{"formula": "ordered Sn₀.₅Si₀.₅O₂", "sg": "Cmmm, No. 65", "case": "-3% biaxial strain parallel to (100)", "xc": "PBE", "lowest zone-center optical phonon frequency (negative if imaginary) [cm-1]": 152.2}
{"formula": "Ge6 Si5 Sn1", "sg": "Cm, No. 8", "case": "+0.5% uniaxial strain parallel to [010]", "xc": "MACE-MPA-0 (machine-learned potential)", "volume [A^3/atom]": 22.8}
{"formula": "C1 Mn4 Rh2", "sg": "Fd3̄m, No. 227", "xc": "PBE", "maximum local spin moment [μB]": 2.950}
{"formula": "Au1 Zn3", "sg": "P6̄m2, No. 187", "xc": "LAK", "calculated E_gap [eV]": 0.00, "observed": "Au1 Zn3 (primitive cubic, Pm-3n): band gap = 0 eV (a metal, no gap)"}
{"formula": "1T-hafnium disulfide", "sg": "P3̄m1, No. 164", "case": "-3% biaxial strain parallel to (0001), zero out-of-plane strain", "xc": "LDA", "lowest zone-center optical phonon frequency (negative if imaginary) [cm-1]": 154.4}
{"formula": "Al1 N4 Sc2 Y1", "sg": "I4/mmm, No. 139", "xc": "PBEsol", "volume [A^3/atom]": 11.4}
{"formula": "S6 Se2 Sn1 W3", "sg": "Pm, No. 6", "xc": "optB88-vdW", "formation energy [eV atom⁻¹]": -0.59}
{"formula": "Ag1 Ba1 Cu1 O5 Y1", "sg": "P4mm, No. 99", "case": "+1% biaxial strain parallel to (001), zero out-of-plane strain", "xc": "SCAN", "remark": "doubtful", "electronic density of states near the Fermi level (within about 0.2 eV) [states/eV per atom]": 0.286}
{"formula": "Al4 Ni3 Pt1", "sg": "R3, No. 146", "xc": "MACE-MPA-0 (machine-learned potential)", "remark": "without LO-TO splitting", "highest phonon wavenumber at q = 0 (without LO–TO splitting) [cm-1]": 355}
{"formula": "ordered CaHf₀.₅Zr₀.₅O₃", "sg": "P4/mmm, No. 123", "xc": "PBEsol", "remark": "doubtful", "hole conductivity effective mass (directional harmonic mean) [m₀]": 1.262}
{"formula": "Bi1 Ge1 Sb3 Te7", "sg": "P3m1, No. 156", "xc": "rVV10", "unit-cell edge length a [Å]": 4.397, "c-axis length [Å]": 24.02, "density [g/cc]": 6.356, "mean NN distance [Å]": 3.084}
{"formula": "ordered Sn₀.₅Ge₀.₂₅Si₀.₂₅O₂", "sg": "P2/m, No. 10", "xc": "PBE+D3", "calculated E_gap [eV]": 0.93}
{"formula": "MnBr₂ (manganese(II) bromide)", "sg": "C2/m, No. 12", "case": "shear strain of +4.5% between the [010] and [001] directions", "xc": "PBE", "maximum local spin moment [μB]": 4.287, "observed": "unstrained MnBr2 (CdI2 type, P-3m1): ordered moment = 5 μB (for Mn)"}
{"formula": "AlTaO₄ (aluminum tantalate)", "sg": "I4₁md, No. 109", "xc": "revPBE", "calculated Eg^dir [eV]": 2.743}
{"formula": "O3-nickel dioxide", "xc": "PBE+D3(BJ)", "volume [A^3/atom]": 10.9}
{"formula": "Co1 Nb1", "sg": "P6̄m2, No. 187", "xc": "PBEsol", "electronic density of states near the Fermi level (within about 0.2 eV) [states/eV per atom]": 1.278, "Fermi-surface average of vF [10⁵ m/s]": 3.190, "spin polarisation near the Fermi level [%]": -11.87, "maximum local spin moment [μB]": 0.682}
{"formula": "Cr1 O6 W1", "case": "2D slab", "xc": "PBE", "remark": "doubtful", "electron affinity (EA) [eV]": 8.08}
{"formula": "Al3 In1 Mg3 O12 Sc2", "sg": "Cm, No. 8", "case": "+1.5% biaxial strain parallel to (001), zero out-of-plane strain", "xc": "PBEsol", "E_strain [meV/atom]": 5.434, "mean in-plane stress σ∥ (positive = tensile) [GPa]": 5.547}
{"formula": "CsRbAu2", "sg": "Fm-3m", "xc": "PBEsol", "calculated Eg^dir [eV]": 1.807}
{"formula": "Ca2 Na3 O6 V1", "sg": "Fddd, No. 70", "xc": "r²SCAN", "maximum local spin moment [μB]": 0.000}
{"formula": "InCl (indium(I) chloride)", "sg": "Cmcm, No. 63", "xc": "r2SCAN+rVV10", "calculated Eg^dir [eV]": 1.472}
{"formula": "Hf2ZrSnS8", "sg": "R3m", "xc": "SevenNet-l3i5 (machine-learned potential)", "remark": "without LO-TO splitting", "highest phonon wavenumber at q = 0 (without LO–TO splitting) [cm-1]": 337}
{"formula": "ordered Cd₀.₅Zn₀.₅S₀.₅Se₀.₅", "sg": "R3m, No. 160", "case": "-0.5% biaxial strain parallel to (0001)", "xc": "PBEsol", "lowest zone-center optical phonon frequency (negative if imaginary) [cm-1]": 45.03}
{"formula": "Mo5 Ti1", "sg": "P4/mmm, No. 123", "case": "-2% uniaxial strain parallel to [100]", "xc": "PBEsol", "remark": "doubtful: the k-mesh, or the interpolation on it, may be too coarse", "electronic density of states near the Fermi level (within about 0.2 eV) [states/eV per atom]": 0.540}